Calculated properties

Si5C3 (space group Pm), Bi substituting for Si (site 4 of 5), 1 in 20
functional: LDA
substitution energy: 3.9 eV

TaNb2CN2 (space group No. 156), bismuth incorporated on the niobium sublattice (next to 6 N), 1/8 substitution
functional: LDA
remark: doubtful: it includes the strain energy of another functional's geometry
substitution energy: 7.3 eV

AgAlSe2 (space group No. 24), lead incorporated on the silver sublattice, 1-in-8 doping, with -1.5% equibiaxial strain parallel to (100)
functional: PBE
substitution energy: 1.4 eV

Ge11Si3 (space group No. 8), phosphorus incorporated on the silicon sublattice (site 2 of 3), 1/9 substitution
functional: MACE-MPA-0 (machine-learned potential)
substitution energy: 0.0 eV

Th3B2C3 (space group P2/m), Ga substituting for B, 1 in 8
functional: r²SCAN
substitution energy: 1.0 eV

FeCo3 (space group No. 123), platinum incorporated on the cobalt sublattice (next to 12 Co), 1/24 substitution
functional: MACE-MPA-0 (machine-learned potential)
remark: doubtful: it relaxed to a cell whose proportions differ from the given one's by over 8%
substitution energy: -0.2 eV

TaPt2S4Se2 (space group No. 164), iodine incorporated on the selenium sublattice, 1/8 substitution
functional: PET-OMAD-S (machine-learned potential)
remark: doubtful: it includes the strain energy of another functional's geometry
substitution energy: 0.8 eV

Na3Sb (space group No. 63), bismuth incorporated on the antimony sublattice, 1-in-8 doping, with -1.2% equibiaxial strain parallel to (11-20)
functional: rVV10
remark: doubtful: it includes the strain energy of another functional's geometry
substitution energy: 0.3 eV

YAgF4 (space group No. 166), hafnium incorporated on the yttrium sublattice, 1/4 substitution
functional: LDA
remark: doubtful: it includes the strain energy of another functional's geometry
substitution energy: 2.7 eV

NbMoS4 (space group No. 187), arsenic incorporated on the sulfur sublattice (next to 3 Nb), 1/16 substitution
functional: r²SCAN
remark: doubtful: it includes the strain energy of another functional's geometry
substitution energy: 2.4 eV

trigonal Se, substitutional phosphorus, 1/27 substitution
functional: PBE+D3(BJ)
remark: doubtful: it includes the strain energy of another functional's geometry
substitution energy: 0.3 eV

CdHgSSe (space group P3m1), I substituting for Se, 1 in 9
functional: LDA
substitution energy: 0.1 eV

HfZrTiN3 (space group No. 156), vanadium incorporated on the hafnium sublattice, 1/4 substitution
functional: PBEsol
remark: doubtful
substitution energy: 1.7 eV

InGa5N6 (space group No. 8), carbon incorporated on the nitrogen sublattice (site 1 of 6), 1/18 substitution
functional: PBE+D3
remark: doubtful: it includes the strain energy of another functional's geometry
substitution energy: 3.3 eV

Sn6Ge3Si5 (space group No. 1), bismuth incorporated on the tin sublattice (site 5 of 6), 1/12 substitution
functional: LDA
remark: doubtful: it includes the strain energy of another functional's geometry
substitution energy: 0.7 eV

Pb3S2Se (space group No. 164), arsenic incorporated on the selenium sublattice, 1/4 substitution
functional: PBE
remark: doubtful: it includes the strain energy of another functional's geometry
substitution energy: 1.8 eV

ZrCl3 (space group P63/mcm), Ti substituting for Zr, 1 in 6
functional: LDA
remark: doubtful: it includes the strain energy of another functional's geometry
substitution energy: 0.4 eV

Sr3Sc2Cu2O5S2 (space group No. 139), selenium incorporated on the sulfur sublattice, 1/4 substitution
functional: vdW-DF-C09
remark: doubtful: it includes the strain energy of another functional's geometry
substitution energy: 0.5 eV

ScTaC2 (space group No. 166), zirconium incorporated on the tantalum sublattice, 1/7 substitution
functional: PET-OMAD-S (machine-learned potential)
substitution energy: 0.4 eV

PdGa5 (space group No. 140), nickel incorporated on the palladium sublattice, 1/4 substitution
functional: PW91
remark: doubtful: it includes the strain energy of another functional's geometry
substitution energy: 0.4 eV

face-centered cubic Al, substitutional cadmium, 1/27 substitution
functional: LDA
remark: doubtful: it includes the strain energy of another functional's geometry
substitution energy: 0.4 eV

ordered In0.75Ga0.25S (space group No. 156), mercury incorporated on the indium sublattice (site 1 of 3), 1/12 substitution
functional: PBE+D3(BJ)
remark: doubtful
substitution energy: 1.5 eV

CuCr2S4 (space group No. 141), cobalt incorporated on the chromium sublattice, 1/8 substitution
functional: MACE-MPA-0 (machine-learned potential)
substitution energy: 1.1 eV

CaSnSiO5 (space group No. 15), niobium incorporated on the silicon sublattice, 1/4 substitution
functional: MACE-MPA-0 (machine-learned potential)
substitution energy: 1.6 eV